DFT results

compound & case & method & remark & nuclear quadrupole coupling constant C_Q of ¹⁷O [MHz] & ηQ \\
\hline
amorphous InGaZnO4 (cooled at 3 K/ps) & O atom (bonded to 1 In and 2 Ga; 3.32 Å from the defect) at interstitial H (charge -1; as a hydroxyl; nearest metals Ga at 2.4 Å, Ga at 2.5 Å, Zn at 2.5 Å, Ga at 2.8 Å and In at 2.8 Å) & r²SCAN & such values missed their lab check; a learned potential made the glass; the structure isn't a minimum in HSE06; metals trap two of the electrons, and in HSE06 such forms are almost never as stable as charge +1; includes a lasting rearrangement of the glass & 5.08 & 0.43 \\